Simulation summary

compound  space group  system  theory  remark  result
rutile TiO2  P42/mnm  substitutional mercury impurity at the titanium site, net spin 1 μB at charge -1 and 0 μB at charge -2  r²SCAN  one charge is never the lowest (negative U); depends on the cell's size; the host also self-traps holes; such barriers missed their lab check, and real ones can be far lower  classical thermal barrier for hole capture from the 1D configuration-coordinate model, starting charge state -2 0.06 eV
amorphous InGaZnO_x (In/Ga/Zn molar ratio 2/1/2)  -  In atom (bonded to 6 O; 3.66 Å from the defect) at an O vacancy holding one H (charge +1; as H on metal; the missing O was bonded to 1 Ga and 3 Zn; nearest metals Zn at 2.0 Å, Zn at 2.2 Å, Ga at 2.3 Å, Zn at 2.7 Å and Zn at 3.3 Å)  r²SCAN  such values missed their lab check, which had only other elements; a learned potential made the glass  QCC C_Q for In-115 196 MHz; EFG asymmetry parameter η 0.85
amorphous InGaZnO_x (In/Ga/Zn molar ratio 3/2/1)  -  O atom (of a hydroxyl; neighbours Ga at 2.05 Å (which has 5 O), In at 2.25 Å (3 O), In at 2.28 Å (6 O); H at 1.021 Å; 1.02 Å from the defect) at interstitial H (charge -1; as a hydroxyl; nearest metals Ga at 2.3 Å, Ga at 2.5 Å, In at 2.6 Å, In at 3.1 Å and In at 3.2 Å)  LAK on r2SCAN geometries  such values missed their lab check; a learned potential made the glass; metals trap two of the electrons, and in HSE06 such forms are almost never as stable as charge +1; includes a lasting rearrangement of the glass; the sign means little, as η is near 1  ¹⁷O quadrupolar coupling constant C_Q -5.38 MHz; EFG asymmetry parameter η 0.84
CHCHCHCC(ads) → CCHCHCC(ads) + H(ads) on the Ir(100) surface  -  -  rev-vdW-DF2  -  C-H separation at the saddle point for the dissociating bond 1.56 Å; absolute value of the transition-state imaginary frequency, frozen slab 985 cm-1; net adsorbate charge at the transition state from Bader analysis -0.66 e; ZPE(TS) − ZPE(reactant state) -0.23 eV
TS2 of the aqueous SiF3-OSiH3 + H2O reaction (Si–O cleavage, cluster model of SiO2)  -  4 further explicit waters, in pure water, associative path; at this point: H transfer  ωB97M-V/SMD//B3LYP-D4  -  WBI of the Si–O bond to the leaving group 0.67; q_IAO(central Si) 2.01 e; IAO charge q(O) of the leaving atom -1.02 e
interstitial Hf in amorphous Ru50Ti50  -  relaxed from the largest voids, mean over sites  RPBE on r2SCAN geometries  not checked against measurements; a learned potential made the glass  heat of solution relative to bulk Hf -0.34 eV; solution energy at the saddle point of the lowest-barrier hop, relative to bulk Hf 0.84 eV
gaseous Fe(C10H16NO)(C5H5) (C10H16NO has SMILES CC([c-]1ccc(CO)c1)N(C)C)  -  from the crystal with space group P212121, 4 formula units per primitive cell  rev-vdW-DF2  -  permanent dipole moment 1.66 D; mean distance between bonded iron and carbon atoms 2.034 Å
GaP  -  substitutional technetium impurity at the gallium site, in its lowest form at each charge  DD-r2SCAN  not checked against measurements  E(+/0) - E_VBM 0.29 eV; pressure coefficient of ε(+1/0) − EV -15 meV/GPa; pressure coefficient of EC − ε(+1/0) -3 meV/GPa
otherwise clean Si(001)-2×1, with its top layer of Ge  -  reaction SbH* → Sb* + H* (decomposition of an adsorbed fragment; the group's H moves to a surface Ge atom that is bonded to its site) bridging neighbouring atoms of two dimers in one row (Ge and Ge), 2.36 nm² cell  HSE06-D3(BJ)//r2SCAN+rVV10  not checked against measurements; a state with two lone dangling bonds may have a lower, spin-polarized form  total-energy change on reaction -0.15 eV
Co diffusion along the coincidence interface of Ru(0001) with N-terminated TiN(111)  -  matched at 16:13 surface cells, rotated by 13.9°, TiN strained by 0.3% and 0.3%  GGA-PBEsol  the same calculation in r2SCAN missed its lab check; an idealized interface  E(substitutional Co) − E(most stable Co state there) 0.00 eV; excess energy of the Co_Ru–V_Ru defect complex over the most favorable Co state there 1.12 eV; relative energy of the Co interstitial or interstitialcy, referenced to the most stable Co state there 2.05 eV
hydroxyl-covered monoclinic ZrO2(-111) with a bridging OH density of 4.5 × 10¹⁴ cm⁻²  -  adsorbed product of the step O-H* + AlMe2Cl → O-AlMeCl* + CH4, coverage 0.75 per nm²  r2SCAN on r2SCAN+rVV10 geometries  the product may have lower forms  adsorption-induced vacuum level shift ΔE_vac (relative to the surface without adsorbate) 0.40 eV
hexagonal La2O3  -  complex formed by the lanthanum vacancy and a substitutional nitrogen impurity at the oxygen site, charge +1, at a 4-fold site of O, C1 symmetry, local vibrational mode: the 2nd highest of 3, an asymmetric O-N-O stretch  RPBE at r2SCAN's lattice  its lab check passed, but had no case like this  harmonic frequency ω 786 cm-1
a-In-Ga-O (cation ratio In:Ga = 1:2)  -  O atom (bonded to 3 Ga; 3.14 Å from the defect) at an O vacancy (charge +2; the missing O was bonded to 3 Ga; nearest metals Ga at 2.2 Å, Ga at 2.6 Å, Ga at 2.6 Å, Ga at 3.1 Å and Ga at 3.2 Å)  LAK on r2SCAN geometries  such values missed their lab check; a learned potential made the glass; includes a lasting rearrangement of the glass  ¹⁷O quadrupolar coupling constant C_Q 4.94 MHz
tetragonal P42/nmc ZrO2 with V substituting 6.25% of the cation sites and N substituting 3.12% of the anion sites  -  stress-free, one quasi-random Zr30V2O62N2 cell  GGA-PBEsol  not checked against measurements  shortest cell edge in the pseudocubic setting 5.063 Å; intermediate pseudocubic lattice parameter 5.066 Å; longest edge of the pseudocubic cell 5.192 Å
amorphous Ga-Zn oxide (Ga:Zn = 1:1)  -  O atom (bonded to 2 Ga and 1 Zn; 3.84 Å from the defect) at an O vacancy holding one H (charge -1; as H on metal; the missing O was bonded to 2 Ga and 1 Zn; nearest metals Ga at 1.2 Å, Ga at 1.7 Å, Zn at 2.7 Å, Ga at 3.5 Å and Zn at 3.6 Å)  r²SCAN  not checked against measurements; a learned potential made the glass; metals trap two of the electrons; without the cell's charged background, about 0.2 eV higher per unit of positive charge; with the core hole its sign may differ  initial-state ΔBE(O 1s) vs. the O mean in the defect-free film 0.07 eV; initial-state O 1s core-level binding energy shift relative to the same atom in the defect-free structure -0.04 eV
bare CoSi2(111), ending in a Si-Co-Si trilayer  -  ordered monolayer of the thiol C10H5F17S (R-SH → RS* + ½ H2, R = 1H,1H,2H,2H-perfluorodecyl), 3.28 molecules per nm², 2 per cell  BEEF-vdW on rev-vdW-DF2 geometries  this kind of calculation missed its lab check; such changes were mostly too negative  work function shift relative to the uncoated surface -0.02 eV
an extra Co atom in amorphous TeO2  -  charge +2, Fermi level at mid-gap, mean over cells' lowest sites  r²SCAN  not checked against measurements; a learned potential made the glass  heat of solution relative to bulk Co -0.42 eV; solution energy referenced to the isolated Co atom -5.05 eV
Mn adatom on bare TiC(100)  -  -  r2SCAN+rVV10  this method missed its lab check on barriers; functionals disagree on its spin  activation energy for adatom hopping along the easiest direction 0.271 eV
SiH3CH3* → CH3* + SiH3* on Cl-precovered (6.9 nm⁻²) Ni/Si-terminated NiSi(111)  -  1.16 nm² cell  rev-vdW-DF2  this method missed its lab check on clean surfaces' barriers; the barrier may be too high, as the path starts above the reactants' lowest state; the saddle has no imaginary mode on a rigid slab; the layer rearranges into a higher form than its reference, and a lower one may exist  activation barrier relative to the adsorbed reactant 2.00 eV; apparent activation energy relative to the gas-phase reactant 1.58 eV
gaseous GeH3(iBu)  -  name: isobutylgermane  binary-encounter-Bethe (BEB) theory on G0W0 levels//ωB97X-D3(BJ)  this method missed its lab check  maximum of the total ionization cross section σ_ion(E) for electron collisions 16.5 Å²
reaction HCl + Ga(OH)2(OGaCl2(H2O))(H2O) → GaCl3(H2O) + Ga(OH)3(H2O) in water  -  undissociated molecules at 1 mol/L in pure water, no explicit solvent  ωB97M-V/SMD//B3LYP-D4  checked against only a few measurements  Gibbs free energy of reaction at 25 °C -19.4 kJ/mol; electronic reaction energy -10.0 kJ/mol
monoclinic Ga2O3  -  complex formed by a substitutional magnesium impurity at the gallium site and a substitutional beryllium impurity at the gallium site, charge -1, spin 1/2, on the Ga site with 4 O at a mean 1.84 Å and the Ga site with 6 O at a mean 2.00 Å, about C1 symmetry, nucleus: O with 3 Ga at 1.86 to 1.96 Å, 2.61 Å from the atom with the most spin  HSE  -  local p-channel spin population (PAW-sphere projection) 0.077 electrons
gaseous ZrCp  -  name: (cyclopentadienyl)zirconium  G0W0@ωB97X-D3(BJ)//ωB97X-D3(BJ)  not checked against measurements; a ground state's spin is unsure  IE of occupied level 1, numbered from the top with degenerate levels merged 5.5 eV; IE of occupied level 2, numbered from the top with degenerate levels merged 5.8 eV; IE of occupied level 3, numbered from the top with degenerate levels merged 8.8 eV; IE of occupied level 4, numbered from the top with degenerate levels merged 9.2 eV; IE of occupied level 5, numbered from the top with degenerate levels merged 12.9 eV; IE of occupied level 6, numbered from the top with degenerate levels merged 13.0 eV
AsH3 adsorbed on a bare GaN(10-10) slab  -  coverage 1.01 per nm², intact  r2SCAN+rVV10  -  deformation energy of the surface 0.14 eV; adsorbate deformation energy 0.11 eV; interaction term of the adsorption energy, with adsorbate and surface in their deformed geometries -1.13 eV; change in nonlocal dispersion energy on adsorption -0.21 eV; change in zero-point energy upon adsorption 0.07 eV; highest harmonic wavenumber of the adsorbate 2296 cm-1